Computed values

PBEsol run on tetragonal CoFe₆Ge in P4/mmm finished: Drude plasma energy ħω_p in the majority-spin channel = 3.6 eV, density of states at the Fermi energy in the majority spin channel = 0.30 per eV per atom, electron-phonon coupling strength in the majority-spin channel = 0.16, majority-spin transport electron-phonon coupling constant = 0.16, Drude plasma energy ħω_p in the minority-spin channel = 2.3 eV, minority-spin density of states at the Fermi level = 0.69 per eV per atom
r2SCAN run on hexagonal O₄PSm (remark: signs depend on the cell's orientation) finished: r41^ion = -0.07 pm/V